Computed values

Within PBEsol, SrLa2Se2F4 in No. 139 is found to have a V/N of 18.6 A^3/atom.